First-principles data

Q: What does r2SCAN-D4/SMD//B3LYP-D4 give for the aqueous oxidation of the Si-Si bond of Si(SiH3)F2-SiH3 (a cluster model of silicon) by H2O2 (6 further explicit waters, etchant at 1 mol/L, multistep oxidation) (remark: this method missed its lab check)?
A: The Gibbs energy of the reactant complex relative to the separated reactants (25 °C) is 24.8 kJ/mol, the Gibbs energy of the intermediate relative to the separated reactants (adduct, 25 °C) is 17.2 kJ/mol, the Gibbs energy of the second transition state relative to the separated reactants (Si-O forms, Si-Si breaks, O-O breaks and 2 H transfers, 25 °C) is 11.2 kJ/mol and the Gibbs energy of the product complex relative to the separated reactants (25 °C) is -516.0 kJ/mol.

Q: What does r2SCAN-D4/SMD//B3LYP-D4 give for the aqueous oxidation of the Si-C bond of Si(OSiH₃)₂(OH)-CH₃ (a cluster model of a low-k organosilicate) by peracetic acid (extra explicit H2O: 3, etchant: 1 mol/L, reaction type: multistep oxidation) (remark: this method missed its lab check)?
A: The Gibbs energy of the reactant complex relative to the separated reactants (25 °C) is 17.1 kJ/mol, the Gibbs energy of the first transition state relative to the separated reactants (Si-O forms and 3 H transfers, 25 °C) is 88.1 kJ/mol, the Gibbs energy of the intermediate relative to the separated reactants (adduct, 25 °C) is 70.6 kJ/mol, the Gibbs energy of the second transition state relative to the separated reactants (C-O forms, Si-C breaks, O-O breaks and 3 H transfers, 25 °C) is 97.1 kJ/mol and the Gibbs energy of the product complex relative to the separated reactants (25 °C) is -309.6 kJ/mol.

Q: What does PBE0-D3(BJ)/SMD//B3LYP-D4 give for the aqueous cleavage of the Zr-N bond of ZrF3-NH2 (a cluster model of the oxidised surface of a nitride of Zr) by water (3 further explicit waters, in pure water, hydrolysis) (remark: this method missed its lab check; includes the metal's uptake of water; the metal may hold too few waters)?
A: The Gibbs energy of the reactant complex relative to the separated reactants (25 °C) is -134.4 kJ/mol, the Gibbs energy of the transition state relative to the separated reactants (Zr-N breaks, 25 °C) is -81.2 kJ/mol and the Gibbs energy of the product complex relative to the separated reactants (25 °C) is -132.8 kJ/mol.

Task: estimate the PBE0-D3(BJ)/SMD//B3LYP-D4 result for the aqueous reaction of OH⁻ and N(CH₃)₄⁺ with Si(NHSiH₃)F₂-NHSiH₃ (a model cluster for Si3N4) that breaks the Si–N bond (associative mechanism, 3 additional explicit waters, preformed etchant complex at 1 mol/L) (remark: this method missed its lab check).
Answer: Gibbs energy of the reactant complex relative to the separated reactants (25 °C) 20.6 kJ/mol, Gibbs energy of the first intermediate relative to the separated reactants (adduct, 25 °C) -47.4 kJ/mol, Gibbs energy of the second transition state relative to the separated reactants (H transfer, 25 °C) -3.8 kJ/mol, Gibbs energy of the second intermediate relative to the separated reactants (adduct, 25 °C) -2.7 kJ/mol and Gibbs energy of the product complex relative to the separated reactants (25 °C) -71.3 kJ/mol

Task: estimate the ωB97M-V/C-PCM//B3LYP-D4 result for the cleavage of the Si-H bond of SiH(CH₃)₂-H (a cluster model of hydrogen-rich SiC or SiCO) by OH⁻ in aqueous solution (plus 3 explicit H2O, etchant conc. 1 M, proceeding associatively) (remark: this method missed its lab check).
Answer: Gibbs energy of the reactant complex relative to the separated reactants (25 °C) 37.4 kJ/mol, Gibbs energy of the first transition state relative to the separated reactants (Si-O forms, 25 °C) 65.9 kJ/mol, Gibbs energy of the first intermediate relative to the separated reactants (adduct, 25 °C) 58.4 kJ/mol, Gibbs energy of the second transition state relative to the separated reactants (Si-H breaks, 25 °C) 76.6 kJ/mol, Gibbs energy of the second intermediate relative to the separated reactants (with the bond broken and a new group on the center, 25 °C) 30.0 kJ/mol and Gibbs energy of the product complex relative to the separated reactants (25 °C) -68.3 kJ/mol

Q: What does ωB97M-V/SMD//B3LYP-D4 give for the aqueous oxidation of the Si-Ge bond of Si(GeH3)2(OH)-GeH3 (a cluster model of SiGe) by H2O2 with HF (3 further explicit waters, etchant at 1 mol/L, its parts already together, multistep oxidation) (remark: this method missed its lab check)?
A: The Gibbs energy of the reactant complex relative to the separated reactants (25 °C) is 20.5 kJ/mol, the Gibbs energy of the first transition state relative to the separated reactants (Si-O forms and 2 H transfers, 25 °C) is 81.4 kJ/mol, the Gibbs energy of the intermediate relative to the separated reactants (adduct, 25 °C) is 38.7 kJ/mol and the Gibbs energy of the product complex relative to the separated reactants (25 °C) is -434.1 kJ/mol.

Task: estimate the r2SCAN-D4/SMD//B3LYP-D4 result for the aqueous cleavage of the Sc-O bond of ScCl2(H2O)-OSc(OH)2(H2O) (a cluster model of Sc2O3) by HF2⁻ (3 further explicit waters, etchant at 1 mol/L, a path on which the metal first binds the new group) (remark: this method missed its lab check; includes the metal's uptake of water; the metal may hold too few waters; forms with a further bridge, which can be much lower, were left out).
Answer: Gibbs energy of the reactant complex relative to the separated reactants (25 °C) -104.5 kJ/mol, Gibbs energy of the first transition state relative to the separated reactants (Sc-F forms, 25 °C) -78.2 kJ/mol, Gibbs energy of the first intermediate relative to the separated reactants (with the bond whole and a new group other than water on the metal, 25 °C) -139.8 kJ/mol, Gibbs energy of the second transition state relative to the separated reactants (Sc-F forms, 25 °C) -110.8 kJ/mol, Gibbs energy of the second intermediate relative to the separated reactants (with the bond whole and a new group other than water on the metal, 25 °C) -160.7 kJ/mol and Gibbs energy of the third transition state relative to the separated reactants (2 H transfers, 25 °C) -134.1 kJ/mol

Task: estimate the r2SCAN-D4/SMD//B3LYP-D4 result for the aqueous cleavage of the Si-O bond of Si(OH)2F-OH by HO2⁻ (keeping its O-O bond) (plus 3 explicit H2O, etchant conc. 1 M, proceeding associatively) (remark: this method missed its lab check).
Answer: Gibbs energy of the reactant complex relative to the separated reactants (25 °C) -24.9 kJ/mol, Gibbs energy of the first transition state relative to the separated reactants (Si-O forms, 25 °C) 3.1 kJ/mol, Gibbs energy of the intermediate relative to the separated reactants (adduct, 25 °C) -21.7 kJ/mol, Gibbs energy of the second transition state relative to the separated reactants (Si-O breaks and H transfer, 25 °C) 29.7 kJ/mol and Gibbs energy of the product complex relative to the separated reactants (25 °C) -9.0 kJ/mol

Task: estimate the DLPNO-CCSD(T)/CBS//B3LYP-D4 plus ωB97M-V/SMD solvation result for the oxidation of the Si–C bond in Si(OH)F₂-CH₃ (a cluster model of a low-k organosilicate dielectric) by aqueous H₂O₂ (extra explicit H2O: 3, etchant: 1 mol/L, reaction type: multistep oxidation) (remark: this method missed its lab check).
Answer: Gibbs energy of the reactant complex relative to the separated reactants (25 °C) 27.8 kJ/mol, Gibbs energy of the intermediate relative to the separated reactants (adduct, 25 °C) 69.9 kJ/mol, Gibbs energy of the second transition state relative to the separated reactants (C-O forms, Si-C breaks, O-O breaks and H transfer, 25 °C) 142.6 kJ/mol and Gibbs energy of the product complex relative to the separated reactants (25 °C) -316.4 kJ/mol

Task: estimate the PBE0-D3(BJ)/SMD//B3LYP-D4 result for Si-O bond rupture in the Si(CF₃)(OH)₂-OSiH₃ model cluster by water in aqueous solution, representing a low-k film or a silane monolayer (associative mechanism, in pure water, 3 extra water molecules treated explicitly) (remark: this method missed its lab check).
Answer: Gibbs energy of the reactant complex relative to the separated reactants (25 °C) -0.3 kJ/mol, Gibbs energy of the first transition state relative to the separated reactants (Si-O forms, 25 °C) 28.8 kJ/mol, Gibbs energy of the first intermediate relative to the separated reactants (adduct, 25 °C) 23.8 kJ/mol, Gibbs energy of the second intermediate relative to the separated reactants (adduct, 25 °C) 40.7 kJ/mol, Gibbs energy of the third intermediate relative to the separated reactants (adduct, 25 °C) 39.8 kJ/mol and Gibbs energy of the fourth transition state relative to the separated reactants (Si-O breaks, 25 °C) 46.0 kJ/mol

Q: What does PBE0-D3(BJ)/SMD//B3LYP-D4 give for the aqueous cleavage of the Sn-N bond of SnF3-NHSn(OH)3 (a cluster model of the oxidised surface of a nitride of Sn) by water (3 further explicit waters, in pure water, hydrolysis) (remark: this method missed its lab check; includes the metal's uptake of water; the metal may hold too few waters; forms with a further bridge, which can be much lower, were left out)?
A: The Gibbs energy of the reactant complex relative to the separated reactants (25 °C) is -166.9 kJ/mol, the Gibbs energy of the transition state relative to the separated reactants (Sn-N breaks, 25 °C) is -81.3 kJ/mol and the Gibbs energy of the product complex relative to the separated reactants (25 °C) is -169.2 kJ/mol.

Task: estimate the ωB97M-V/SMD//B3LYP-D4 result for Ti–O bond cleavage in Ti(OH)₃-OTi(OH)₃ (a cluster model of TiO₂) by H₃PO₄ in aqueous solution (extra explicit waters: 2, etchant: 1 M, path: new group binds to the metal first) (remark: this method missed its lab check; includes the metal's uptake of water; the metal may hold too few waters; forms with a further bridge, which can be much lower, were left out).
Answer: Gibbs energy of the reactant complex relative to the separated reactants (25 °C) -22.4 kJ/mol, Gibbs energy of the first transition state relative to the separated reactants (Ti-O forms, 25 °C) -20.9 kJ/mol, Gibbs energy of the intermediate relative to the separated reactants (with the bond whole and a new group other than water on the metal, 25 °C) -43.1 kJ/mol, Gibbs energy of the second transition state relative to the separated reactants (Ti-O breaks, 25 °C) 9.2 kJ/mol and Gibbs energy of the product complex relative to the separated reactants (25 °C) -15.1 kJ/mol

Q: What does PBE0-D3(BJ)/SMD//B3LYP-D4 give for the cleavage of the Si-O bond of SiH₂(SiH₃)-OH, a cluster model of silicon, by H₂O in aqueous solution (associative mechanism, in pure water, 3 extra water molecules treated explicitly) (remark: this method missed its lab check)?
A: The Gibbs energy of the reactant complex relative to the separated reactants (25 °C) is 11.0 kJ/mol, the Gibbs energy of the intermediate relative to the separated reactants (adduct, 25 °C) is 88.3 kJ/mol and the Gibbs energy of the product complex relative to the separated reactants (25 °C) is 9.4 kJ/mol.

Q: What does LC-ωPBE-D3(BJ)/SMD//B3LYP-D4 give for aqueous Si-Ge scission with NH₂O⁻ as the etching species (SiH(OH)₂-GeH₃ cluster for SiGe) (plus 3 explicit H2O, etchant conc. 1 M, proceeding associatively) (remark: this method missed its lab check)?
A: The Gibbs energy of the reactant complex relative to the separated reactants (25 °C) is -25.5 kJ/mol, the Gibbs energy of the first transition state relative to the separated reactants (Si-O forms, 25 °C) is 20.0 kJ/mol, the Gibbs energy of the first intermediate relative to the separated reactants (adduct, 25 °C) is -3.0 kJ/mol, the Gibbs energy of the second transition state relative to the separated reactants (Si-Ge breaks, 25 °C) is 8.5 kJ/mol, the Gibbs energy of the second intermediate relative to the separated reactants (with the bond broken and a new group on the center, 25 °C) is -22.5 kJ/mol and the Gibbs energy of the third transition state relative to the separated reactants (H transfer, 25 °C) is -15.6 kJ/mol.

Task: estimate the r2SCAN-D4/SMD//B3LYP-D4 result for the aqueous cleavage of the Si-Si bond of SiHF-Si on an edge of a ten-atom cage cut from silicon and capped with H, as on a (100) face (a cluster model of silicon) by acid hydrolysis with H3O⁺ (3 further explicit waters, etchant at 1 mol/L, associative path) (remark: this method missed its lab check; probably too high, as the hydronium must stay beside the bond).
Answer: Gibbs energy of the reactant complex relative to the separated reactants (25 °C) 35.7 kJ/mol, Gibbs energy of the first transition state relative to the separated reactants (Si-O forms and 2 H transfers, 25 °C) 127.0 kJ/mol, Gibbs energy of the intermediate relative to the separated reactants (adduct, 25 °C) 112.6 kJ/mol, Gibbs energy of the second transition state relative to the separated reactants (Si-Si breaks and 2 H transfers, 25 °C) 148.1 kJ/mol and Gibbs energy of the product complex relative to the separated reactants (25 °C) -26.8 kJ/mol

Q: What does ωB97M-V/SMD//B3LYP-D4 give for NH₃-assisted hydrolysis of the Ge–Ge bond in the germanium cluster model Ge(OH)₃-GeH₃ in aqueous solution (plus 3 explicit H2O, etchant conc. 1 M, proceeding associatively) (remark: this method missed its lab check)?
A: The Gibbs energy of the reactant complex relative to the separated reactants (25 °C) is 22.4 kJ/mol, the Gibbs energy of the first transition state relative to the separated reactants (Ge-O forms and H transfer, 25 °C) is 48.1 kJ/mol, the Gibbs energy of the first intermediate relative to the separated reactants (adduct, 25 °C) is 40.7 kJ/mol, the Gibbs energy of the second transition state relative to the separated reactants (Ge-Ge breaks, 25 °C) is 101.9 kJ/mol, the Gibbs energy of the second intermediate relative to the separated reactants (with the bond broken and a new group on the center, 25 °C) is 97.6 kJ/mol and the Gibbs energy of the third transition state relative to the separated reactants (H transfer, 25 °C) is 112.0 kJ/mol.

Task: estimate the PBE0-D3(BJ)/SMD//B3LYP-D4 result for the aqueous cleavage of the Si-O bond of SiF-O at a corner of the prism Si6O9, on the edge between its two triangles, whose other corners bear H (a cluster model of SiO2) by water (helped by H3PO4) (3 further explicit waters, etchant at 1 mol/L, associative path) (remark: this method missed its lab check).
Answer: Gibbs energy of the reactant complex relative to the separated reactants (25 °C) 26.5 kJ/mol, Gibbs energy of the first transition state relative to the separated reactants (Si-O forms, 25 °C) 53.4 kJ/mol, Gibbs energy of the first intermediate relative to the separated reactants (adduct, 25 °C) 45.0 kJ/mol, Gibbs energy of the second transition state relative to the separated reactants (H transfer, 25 °C) 51.8 kJ/mol, Gibbs energy of the second intermediate relative to the separated reactants (adduct, 25 °C) 42.5 kJ/mol and Gibbs energy of the third transition state relative to the separated reactants (Si-O breaks and 2 H transfers, 25 °C) 63.7 kJ/mol

Task: estimate the PBE0-D3(BJ)/SMD//B3LYP-D4 result for Mo–O bond cleavage in MoO₂(OH)-OMoO₂OH (a cluster model of MoO₃) by HBr in aqueous solution (explicit solvation by 3 extra waters, 1 molar etchant in preassociated form, bond from metal to entering group formed first) (remark: this method missed its lab check; includes the metal's uptake of water; the metal may hold too few waters; forms with a further bridge, which can be much lower, were left out).
Answer: Gibbs energy of the reactant complex relative to the separated reactants (25 °C) 3.7 kJ/mol, Gibbs energy of the intermediate relative to the separated reactants (with the bond whole and a new group other than water on the metal, 25 °C) 1.4 kJ/mol and Gibbs energy of the product complex relative to the separated reactants (25 °C) 29.2 kJ/mol

Q: What does ωB97M-V/C-PCM//B3LYP-D4 give for hydrolytic cleavage of the silicon–oxygen bond of the SiO₂ model compound SiF₃-OSiH₃ by H2O in an aqueous medium (associative mechanism, in pure water, 4 extra water molecules treated explicitly) (remark: this method missed its lab check)?
A: The Gibbs energy of the reactant complex relative to the separated reactants (25 °C) is 30.3 kJ/mol, the Gibbs energy of the first transition state relative to the separated reactants (Si-O forms, 25 °C) is 38.4 kJ/mol, the Gibbs energy of the first intermediate relative to the separated reactants (adduct, 25 °C) is 23.5 kJ/mol, the Gibbs energy of the second intermediate relative to the separated reactants (adduct, 25 °C) is 22.1 kJ/mol, the Gibbs energy of the third transition state relative to the separated reactants (Si-O breaks and H transfer, 25 °C) is 39.6 kJ/mol and the Gibbs energy of the product complex relative to the separated reactants (25 °C) is 32.8 kJ/mol.

Q: What does PBE0-D3(BJ)/SMD//B3LYP-D4 give for Si-B bond breaking in the B-doped Si model anion SiH₂(OH)-BH₃⁻ by NH₂O⁻ in aqueous solution (extra explicit H2O: 3, etchant: 1 mol/L, pathway: direct, no adduct) (remark: this method missed its lab check; continuum solvation is poor at so high a charge)?
A: The Gibbs energy of the reactant complex relative to the separated reactants (25 °C) is 11.3 kJ/mol, the Gibbs energy of the first transition state relative to the separated reactants (H transfer, 25 °C) is 116.9 kJ/mol, the Gibbs energy of the intermediate relative to the separated reactants (with the bond whole, 25 °C) is 73.4 kJ/mol, the Gibbs energy of the second transition state relative to the separated reactants (Si-O forms and Si-B breaks, 25 °C) is 79.8 kJ/mol and the Gibbs energy of the product complex relative to the separated reactants (25 °C) is -77.0 kJ/mol.

Task: estimate the ωB97M-V/C-PCM//B3LYP-D4 result for the aqueous cleavage of the Si-O bond of Si(OH)3-OGe(OH)3 (a cluster model of SiGe's oxide) by F⁻ with NH4⁺ (associative mechanism, 3 additional explicit waters, preformed etchant complex at 1 mol/L) (remark: this method missed its lab check).
Answer: Gibbs energy of the reactant complex relative to the separated reactants (25 °C) -2.4 kJ/mol, Gibbs energy of the first transition state relative to the separated reactants (Si-F forms, 25 °C) 32.4 kJ/mol, Gibbs energy of the intermediate relative to the separated reactants (adduct, 25 °C) 1.7 kJ/mol, Gibbs energy of the second transition state relative to the separated reactants (Si-O breaks, 25 °C) 46.0 kJ/mol and Gibbs energy of the product complex relative to the separated reactants (25 °C) 14.0 kJ/mol

Q: What does PBE0-D3(BJ)/SMD//B3LYP-D4 give for hydrolysis of the Si–N bond in the silicon nitride cluster model Si(NH₂)₃-NH₂ by water in aqueous solution (associative mechanism, in pure water, 2 extra water molecules treated explicitly) (remark: this method missed its lab check)?
A: The Gibbs energy of the reactant complex relative to the separated reactants (25 °C) is 5.9 kJ/mol, the Gibbs energy of the first transition state relative to the separated reactants (Si-O forms, 25 °C) is 76.8 kJ/mol, the Gibbs energy of the intermediate relative to the separated reactants (adduct, 25 °C) is -8.8 kJ/mol, the Gibbs energy of the second transition state relative to the separated reactants (Si-N breaks, 25 °C) is -4.1 kJ/mol and the Gibbs energy of the product complex relative to the separated reactants (25 °C) is -47.6 kJ/mol.

Task: estimate the r2SCAN-D4/SMD//B3LYP-D4 result for the aqueous cleavage of the Ge-Ge bond of GeH2-Ge on an edge of a ten-atom cage cut from germanium and capped with H, as on a (100) face (a cluster model of germanium) by HF (extra explicit H2O: 3, etchant: 1 mol/L, pathway: direct, no adduct) (remark: this method missed its lab check).
Answer: Gibbs energy of the reactant complex relative to the separated reactants (25 °C) 23.9 kJ/mol, Gibbs energy of the transition state relative to the separated reactants (Ge-F forms, Ge-Ge breaks and 4 H transfers, 25 °C) 155.4 kJ/mol and Gibbs energy of the product complex relative to the separated reactants (25 °C) 50.0 kJ/mol

Task: estimate the LC-ωPBE-D3(BJ)/SMD//B3LYP-D4 result for hydrolytic cleavage of the tantalum–oxygen bond of the Ta₂O₅ model compound TaO(OH)₂-OTaO(OH)₂ by H2O in an aqueous medium (microsolvated by 6 additional waters, hydrolysis in pure water) (remark: this method missed its lab check; includes the metal's uptake of water; the metal may hold too few waters; forms with a further bridge, which can be much lower, were left out).
Answer: Gibbs energy of the reactant complex relative to the separated reactants (25 °C) -119.5 kJ/mol, Gibbs energy of the transition state relative to the separated reactants (Ta-O breaks, 25 °C) -53.5 kJ/mol and Gibbs energy of the product complex relative to the separated reactants (25 °C) -78.2 kJ/mol

Q: What does r2SCAN-D4/SMD//B3LYP-D4 give for H₃PO₄-assisted hydrolysis of the Si-O bond in the Si(CH₂Cl)(CH₃)₂-OSiH₃ cluster model of a silylated oxide or low-k film, in aqueous solution (extra explicit H2O: 3, etchant: 1 mol/L, pathway: direct, no adduct) (remark: this method missed its lab check)?
A: The Gibbs energy of the reactant complex relative to the separated reactants (25 °C) is 19.7 kJ/mol, the Gibbs energy of the transition state relative to the separated reactants (Si-O forms, Si-O breaks and 4 H transfers, 25 °C) is 102.7 kJ/mol and the Gibbs energy of the product complex relative to the separated reactants (25 °C) is 28.6 kJ/mol.

Q: What does PBE0-D3(BJ)/SMD//B3LYP-D4 give for the etch reaction in which H₃PO₄ in water breaks the Zn-O bond of Zn(OH)(H₂O)₂-OGa(OH)₂(H₂O) (a cluster mimicking IGZO, ITO or another oxide of In, Ga, Zn or Sn) (extra explicit waters: 3, etchant: 1 M, path: new group binds to the metal first) (remark: this method missed its lab check; includes the metal's uptake of water; the metal may hold too few waters; forms with a further bridge, which can be much lower, were left out)?
A: The Gibbs energy of the reactant complex relative to the separated reactants (25 °C) is -52.2 kJ/mol, the Gibbs energy of the first transition state relative to the separated reactants (Zn-O forms, 25 °C) is -42.8 kJ/mol and the Gibbs energy of the intermediate relative to the separated reactants (with the bond whole and a new group other than water on the metal, 25 °C) is -69.6 kJ/mol.

Task: estimate the LC-ωPBE-D3(BJ)/SMD//B3LYP-D4 result for the aqueous cleavage of the Sn-O bond of SnF3-OSi(OH)3 (a cluster model of a silicate of Sn) by HF2⁻ (3 further explicit waters, etchant at 1 mol/L, a path on which the metal first binds the new group) (remark: this method missed its lab check; includes the metal's uptake of water; the metal may hold too few waters; forms with a further bridge, which can be much lower, were left out).
Answer: Gibbs energy of the reactant complex relative to the separated reactants (25 °C) -132.8 kJ/mol, Gibbs energy of the first transition state relative to the separated reactants (Sn-F forms, 25 °C) -74.4 kJ/mol, Gibbs energy of the first intermediate relative to the separated reactants (with the bond whole and a new group other than water on the metal, 25 °C) -143.9 kJ/mol, Gibbs energy of the second transition state relative to the separated reactants (Sn-F forms and H transfer, 25 °C) -91.5 kJ/mol, Gibbs energy of the second intermediate relative to the separated reactants (with the bond whole and a new group other than water on the metal, 25 °C) -151.4 kJ/mol and Gibbs energy of the third transition state relative to the separated reactants (2 H transfers, 25 °C) -152.3 kJ/mol

Q: What does ωB97M-V/SMD//B3LYP-D4 give for hydrolytic cleavage of the silicon–oxygen bond of the SiO₂ model compound Si(OH)₂F-OSi(OH)₃ by H2O in an aqueous medium (associative mechanism, in pure water, 2 extra water molecules treated explicitly) (remark: this method missed its lab check)?
A: The Gibbs energy of the reactant complex relative to the separated reactants (25 °C) is 3.3 kJ/mol, the Gibbs energy of the first transition state relative to the separated reactants (Si-O forms, 25 °C) is 29.1 kJ/mol, the Gibbs energy of the first intermediate relative to the separated reactants (adduct, 25 °C) is 28.9 kJ/mol, the Gibbs energy of the second intermediate relative to the separated reactants (adduct, 25 °C) is 59.0 kJ/mol, the Gibbs energy of the third intermediate relative to the separated reactants (adduct, 25 °C) is 48.2 kJ/mol and the Gibbs energy of the fourth transition state relative to the separated reactants (Si-O breaks, 25 °C) is 49.4 kJ/mol.

Q: What does PBE0-D3(BJ)/SMD//B3LYP-D4 give for Si–Si bond rupture on H₂O attack in aqueous medium (silicon represented by the cluster Si(SiH₃)F₂–SiH₃) (associative mechanism, in pure water, 4 extra water molecules treated explicitly) (remark: this method missed its lab check)?
A: The Gibbs energy of the reactant complex relative to the separated reactants (25 °C) is 27.5 kJ/mol, the Gibbs energy of the first transition state relative to the separated reactants (Si-O forms and H transfer, 25 °C) is 39.0 kJ/mol, the Gibbs energy of the intermediate relative to the separated reactants (adduct, 25 °C) is 26.2 kJ/mol, the Gibbs energy of the second transition state relative to the separated reactants (Si-Si breaks and H transfer, 25 °C) is 73.5 kJ/mol and the Gibbs energy of the product complex relative to the separated reactants (25 °C) is -85.6 kJ/mol.

Task: estimate the r2SCAN-D4/SMD//B3LYP-D4 result for aqueous Si-N scission with OH⁻ as the etching species (Si(OH)₃-N(CH₃)SiH₃ cluster for SiCN) (plus 3 explicit H2O, etchant conc. 1 M, proceeding associatively) (remark: this method missed its lab check).
Answer: Gibbs energy of the reactant complex relative to the separated reactants (25 °C) -19.5 kJ/mol, Gibbs energy of the first transition state relative to the separated reactants (Si-O forms, 25 °C) 43.1 kJ/mol, Gibbs energy of the first intermediate relative to the separated reactants (adduct, 25 °C) 21.7 kJ/mol, Gibbs energy of the second transition state relative to the separated reactants (H transfer, 25 °C) 32.9 kJ/mol, Gibbs energy of the second intermediate relative to the separated reactants (adduct, 25 °C) 18.4 kJ/mol and Gibbs energy of the third transition state relative to the separated reactants (Si-N breaks, 25 °C) 26.7 kJ/mol

Q: What does DLPNO-CCSD(T)/CBS//B3LYP-D4 plus ωB97M-V/SMD solvation give for Ti-N scission by HCl at an oxidized Ti nitride surface (aqueous, cluster model TiF₃-NH₂) (explicit solvation by 3 extra waters, 1 molar etchant in preassociated form, bond from metal to entering group formed first) (remark: this method missed its lab check; includes the metal's uptake of water; the metal may hold too few waters)?
A: The Gibbs energy of the reactant complex relative to the separated reactants (25 °C) is -114.2 kJ/mol, the Gibbs energy of the first transition state relative to the separated reactants (Ti-Cl forms and H transfer, 25 °C) is -61.1 kJ/mol, the Gibbs energy of the intermediate relative to the separated reactants (with the bond whole and a new group other than water on the metal, 25 °C) is -123.0 kJ/mol, the Gibbs energy of the second transition state relative to the separated reactants (Ti-N breaks, 25 °C) is -56.6 kJ/mol and the Gibbs energy of the product complex relative to the separated reactants (25 °C) is -141.4 kJ/mol.

Q: What does ωB97M-V/SMD//B3LYP-D4 give for Sc–O bond rupture upon OH⁻ attack on the Sc-silicate model compound Sc(OH)₂(H₂O)-OSi(OH)₃ in aqueous media (hydrolysis reaction, 3 additional explicit waters, etchant concentration 1 mol/L) (remark: this method missed its lab check; includes the metal's uptake of water; the metal may hold too few waters; forms with a further bridge, which can be much lower, were left out)?
A: The Gibbs energy of the reactant complex relative to the separated reactants (25 °C) is -66.6 kJ/mol, the Gibbs energy of the transition state relative to the separated reactants (Sc-O breaks, 25 °C) is -24.5 kJ/mol and the Gibbs energy of the product complex relative to the separated reactants (25 °C) is -57.4 kJ/mol.